| compound | space group | system | method | result |
|---|---|---|---|---|
| C1 N2 Ti3(10$\bar{1}$0) surface | P$\bar{3}$m1 | film 7.8 angstroms in thickness | LDA | work function φ 4.08 eV |
| P2 Zr1(010) surface | Pnma | film 5.2 angstroms in thickness | SevenNet-l3i5 (machine-learned potential) | specific surface energy 1.17 J/m² |
| Ge1 S4 Sb2 | R3m | - | rev-vdW-DF2 | cell length a 3.865 Å; c-axis lattice parameter 37.66 Å |
| LaNi2Si | R-3m | (11-20) surface, 6.0 Å film | PBEsol | work function φ 3.72 eV |
| CsI3 | Pnma | (010) surface, 17.0 Å film | PBEsol | ionisation energy 5.62 eV |
| C1 N5 Ti6 | P$\bar{1}$ | substitutional F on the N site (site 1 of 3), 1 out of 10 | r²SCAN | density of states within about 0.4 eV of the Fermi energy 0.406 states/eV per atom |
| cubic perovskite RbZnF3 | Pm-3m | neutral H interstitial, 35-atom cell, from the pure elements | PBE | energy of formation 2.66 eV |
| PdPtSn8 | C222 | - | PET-OMAD-S (machine-learned potential) | V/N 23.4 A^3/atom |